With PBEsol on HSE06 geometries, we obtain for Si-site Mg neighboring Si-site P in α-quartz silica (P3_221) (charge 0, spin 1/2, about C1 symmetry, nucleus: Mg with 4 O at 1.83 to 1.99 Å, part of the defect, 1.99 Å from the atom with the most spin) (remark: HSE06, which gave the structure, may spread the hole too far) a quadrupole coupling eQVzz/h of ²⁵Mg of -13.5 MHz and a net spin on the atom (in its Voronoi cell) of -0.006 electrons.
With ωB97M-V//ωB97X-D3(BJ), we obtain for the dipolar dissociation (DD) channel e⁻ + NClBr2 → Br⁻ + [NClBr]⁺ + e⁻ (gas phase) (remark: not checked against measurements) a thermochemical threshold energy at 0 K of 7.59 eV.